Calculated properties

Calculations on NbMn₃Li₂O₈ (space group C2/m) with vdW-DF yield a net magnetic moment μ of 0.28 μB per atom.

With rev-vdW-DF2, we obtain for SbTaP₂Cl₂ (space group P-6m2) a computed band gap Eg of 0.00 eV.

With PET-OMAD-S (machine-learned potential), we obtain for WSnS₅ (space group I4mm) an atomic volume of 29.4 A^3/atom.

With GFN1-xTB (tight binding), we obtain for ordered WSe₀.₂₅S₁.₇₅ (space group Cm) ((100)-plane biaxial strain: -1.6%) an atomic volume of 16.8 A^3/atom.

With B3LYP, we obtain for Cd₃S₂Se (space group P3m1) a computed smallest direct gap of 1.808 eV.

Calculations on GeSb₂S₄ (space group I-4m2) with PW91 yield a minimum optical phonon frequency ω_min at the Γ point (imaginary modes negative) of -163.6 cm⁻¹.

Calculations on ScLaLuAlO6 (space group R3) with LDA (remark: doubtful) yield a harmonic mean of the directional hole effective masses of 1.156 m0.

With r2SCAN, we obtain for Fe₆ZrGe₆ (space group P6/mmm) (spin polarization neglected) (remark: doubtful) a density of states N(E) averaged over approximately EF ± 0.4 eV of 1.342 states/eV per atom.